Calculated properties

With r2SCAN, we obtain for a Ga atom (bonded to 4 O; 3.20 Å from the defect) at an O vacancy with one H 2.9 Å away (charge -1; as H on metal; the missing O was bonded to 2 In, 1 Ga and 1 Zn; the metals nearest to the vacant site are Ga at 1.4 Å, In at 2.0 Å, In at 2.2 Å, Zn at 2.4 Å and Ga at 3.2 Å) in amorphous InGaZnO_x (In/Ga/Zn molar ratio 3/1/1) (remark: such values missed their lab check; a learned potential made the glass; the structure isn't a minimum in HSE06; it may ionize in a larger cell; metals trap two of the electrons, and in HSE06 such forms are almost never as stable as charge +1) a ⁷¹Ga quadrupolar coupling constant C_Q of -13.2 MHz and an EFG asymmetry parameter η of 0.77.
With r2SCAN ΔSCF on r2SCAN+rVV10 geometries, we obtain for an O atom (bonded to C and Si, and to Ru of the surface; one of 2 alike) of intact adsorbed (3-aminopropyl)triethoxysilane on clean Ru(0001) (coverage 0.63 per nm²) (remark: its lab check passed, but had no case like this) an O 1s binding energy (referenced to the Fermi level, calibrated to one measured line) of 532.88 eV.
Calculations on Zn in place of one Ti atom 1.3 Å below the Si-terminated C49-TiSi2(021) surface (axes a < c < b, Zn relaxes off the site) with RPBE on rescaled rev-vdW-DF2 geometries (remark: the same calculation in rev-vdW-DF2 missed its lab check on pure metals; the real surface would probably be partly covered by its own adatoms) yield a substitution energy of Zn for Ti relative to bulk Zn and bulk Ti of 2.27 eV.
With HSE06, we obtain for O_As defect near the interface between Al$_2$O$_3$ and As-terminated In$_{0.5}$Ga$_{0.5}$As(001) (7.3 Å into the In0.5Ga0.5As from interface 1, the upper As-terminated (001) face of In0.5Ga0.5As against Al2O3, at a site bonded to 2 Ga + 2 In) (remark: one site in one model; a metastable level; this method missed its lab check) a thermodynamic charge transition level ε(0/-1) referenced to the In$_{0.5}$Ga$_{0.5}$As valence band maximum of 0.38 eV, a trap depth below the In$_{0.5}$Ga$_{0.5}$As conduction band edge, 0/-1 transition of 0.14 eV, an ε(0/-1) − E$_{VBM}$, a-Al$_2$O$_3$ of 4.44 eV and a (0/-1) charge transition level below the CBM of amorphous Al$_2$O$_3$ of 1.00 eV.
Calculations on the reaction N2H4 → NH2* + NH2* (dissociative adsorption) on bare Nb(110) (1.23 nm² cell) with rev-vdW-DF2//r2SCAN+rVV10 (remark: not checked against measurements) yield an E$_{ads}$ before reaction (negative = bound) of -1.54 eV and an E(product) − E(separated reactants) of -4.55 eV.
With G0W0@ωB97X-D3(BJ)//ωB97X-D3(BJ), we obtain for gaseous Ru(NMe2) (name: (dimethylamido)ruthenium) (remark: not checked against measurements) a binding energy of occupied level 7 counted down from the HOMO, degenerate levels counted once of 9.8 eV, a binding energy of occupied level 8 counted down from the HOMO, degenerate levels counted once of 11.0 eV, a binding energy of occupied level 9 counted down from the HOMO, degenerate levels counted once of 11.6 eV, a binding energy of occupied level 10 counted down from the HOMO, degenerate levels counted once of 12.7 eV, a binding energy of occupied level 11 counted down from the HOMO, degenerate levels counted once of 13.4 eV and a binding energy of occupied level 12 counted down from the HOMO, degenerate levels counted once of 14.6 eV.
Calculations on a H interstitial defect neighboring a vacancy in Ge (germanium) (at the measured lattice, charge 0, spin 1/2, about Cs symmetry, nucleus: Ge with 4 Ge at 2.45 to 2.47 Å, 4.17 Å from the atom with the most spin, mean of 2 alike) with HSE06 (remark: probably depends on the cell's size; sensitive to the k-mesh; rough, as it's sensitive to the k-mesh; the isotropic part lacks core polarization) yield a ⁷³Ge A-tensor principal component with the smallest absolute value of -4.25 MHz, an intermediate-magnitude principal value of the ⁷³Ge hyperfine tensor of -4.52 MHz and a largest-magnitude principal value of the ⁷³Ge hyperfine tensor of -11.9 MHz.
With B3LYP-D4/C-PCM, we obtain for the second transition state in the aqueous cleavage of the Si-O bond of Si(OH)3-OB(OH)2 (a cluster model of borosilicate glass) by H2F3⁻ (3 further explicit waters, etchant at 1 mol/L, associative path; at this point: Si-O breaks and 2 H transfers) an interatomic distance r(Si-O) for the bond to the departing group of 1.932 angstrom and an absolute value of the imaginary frequency of 674 1/cm.